{"formula": "V3B2", "sg": "P4/mbm", "case": "+1.6% equibiaxial strain in (001)", "xc": "vdW-DF-cx", "density of states within about 0.2 eV of the Fermi level [states/eV per atom]": 0.403}
{"formula": "Sn2ZnSb2", "sg": "P3m1", "xc": "PBEsol", "density of states within about 0.2 eV of the Fermi level [states/eV per atom]": 0.464}
{"formula": "Hf4C2AsS", "sg": "P-6m2", "case": "uniaxial strain ε = +1% along [0001]", "xc": "TPSS", "density of states within about 0.2 eV of the Fermi level [states/eV per atom]": 0.326}
{"formula": "NbWGe2Si2", "sg": "C2/m", "case": "at 5 GPa", "xc": "v2-sregTM", "density of states within about 0.2 eV of the Fermi level [states/eV per atom]": 0.250}